Computed values

At the r2SCAN+rVV10 level, the reaction Cl* + SiH2Cl2 → H* + SiHCl3 on Si0.5Ge0.5(100)-(2×1), with one Cl on each dimer atom (1.22 nm² cell) (remark: one random arrangement of the alloy) shows a d(H–Ge) of the new bond in the product of 1.53 Å.
According to r2SCAN+rVV10, the reaction H2(g) + Cl* → H* + HCl(g) (exchange with a surface group; the two bonds swap partners) at a surface Ge atom on Cl-covered Ge(001)-2×1 (2.56 nm² cell) has a d(H-Ge) of the new bond, product of 1.53 Å.